Calculated properties

* Si-substituted Hf site at the (-111) twin boundary of monoclinic-phase HfO2, charge 0, one solute atom per 1.32 nm²: DFT (r2SCAN) (remark: not checked against measurements) E_seg,min (from a substitutional site in bulk HfO2, negative if bound) -1.47 eV
* 3R-MoS2 (R3m), Ce on Mo's site: G0W0 from r2SCAN + r2SCAN+rVV10 relaxation energies (remark: not converged with the cell's size; less sure for a partly filled d or f shell; a lower state may be missing; not checked against measurements) (0/-1) level relative to the valence band maximum 0.05 eV